Simulation summary

low-density amorphous structure of InGaZnO₄ at 4.75 grams per cubic centimetre, O atom (bonded to 1 In, 1 Ga and 1 Zn at 1.82 to 2.05 Å), undefected host, quenched structure no. 6 by LAK on r2SCAN geometries (remark: such values missed their lab check; a learned potential made the glass) -> ¹⁷O QCC (C_Q) 3.90 MHz